Simulation summary

PBEsol run on ruthenium metal (space group No. 194), cobalt as a solute on the (0001) face, Co adatom attached to the close-packed A step (square microfacet), one per 8.1 Å of step, unreconstructed vicinal (01-19) surface, alternating A and B steps, mean terrace width 10.5 Å finished: height h above the ideal (unrelaxed) step edge = -0.26 Å, signed horizontal distance from the ideal, unrelaxed step edge (downhill positive) = 2.11 Å, nearest Co–Ru separation = 2.37 Å